Calculated properties

crystal & symmetry & method & formation enthalpy [eV/atom] \\
\hline
Ba2HOAt & C2/m & r²SCAN+rVV10 & -1.95 \\